Computed values

At the LDA level, WTiS3Se in P3m1 (remark: doubtful) shows a density of states within about 0.2 eV of the Fermi level of 0.282 states/eV per atom. According to r²SCAN, CHfNTi in P4/mmm, No. 123 (+2.25% isotropic strain within the (001) plane) has a density of states within about 0.2 eV of the Fermi level of 0.287 states/eV per atom, a mean Fermi velocity of 6.888 10⁵ m/s, an energy relative to the unstrained cell of 21.48 meV/atom and a mean in-plane stress, positive in tension of 13.53 GPa.